Computed values

| crystal | space group | system | theory | P-wave modulus (AMSET input) [GPa] |
|---|---|---|---|---|
| SiBr2Cl | C2/m | - | strained cells' stresses (r2SCAN+rVV10) | 16 |
| pseudowollastonite-type SrGeO3 | C2/c, no. 15 | - | strained cells' stresses (r2SCAN) | 122 |
| ordered In0.125Ga0.875N | Cm, no. 8 | - | strained cells' stresses (r2SCAN) | 322 |
| CuBeGaSe3 | I-42d, no. 122 | temperature: 600, bands: hse06, carriers: electrons, doping: 19 | strained cells' stresses (r2SCAN+rVV10) | 128 |
| KSb2Se4 | P-1, no. 2 | - | strained cells' stresses (r2SCAN+rVV10) | 33 |
| CaPdP2O7 | Imma, no. 74 | - | strained cells' stresses (r2SCAN) | 133 |
| BeZnSi2As4 | I-4 | - | strained cells' stresses (r2SCAN) | 154 |
| Zn2PbSiAs4 | I-4, no. 82 | temperature: 900, bands: hse06, carriers: holes, doping: 19 | strained cells' stresses (r2SCAN) | 113 |
| MgCdZn2Te4 | I-42m | - | strained cells' stresses (r2SCAN+rVV10) | 69 |
| KAlTe2 | I4/mcm | - | strained cells' stresses (r2SCAN+rVV10) | 45 |
| GaNbI8 | C2/m, no. 12 | temperature: 600, bands: hse06, carriers: holes, doping: 19 | strained cells' stresses (r2SCAN+U) | 9 |
| InGeSe3 | P-31m, no. 162 | - | strained cells' stresses (r2SCAN+rVV10) | 56 |
| PbIn2S4 | Pnma, no. 62 | - | strained cells' stresses (r2SCAN+rVV10) | 108 |
| CuBe2GaTe4 | I-42m, no. 121 | - | strained cells' stresses (r2SCAN+rVV10) | 105 |
| Sr3AlO4F | I4/mcm, no. 140 | - | strained cells' stresses (r2SCAN) | 182 |
| AsSe2 | P21, no. 4 | temperature: 600, bands: hse06, carriers: holes, doping: 19 | strained cells' stresses (r2SCAN+rVV10) | 33 |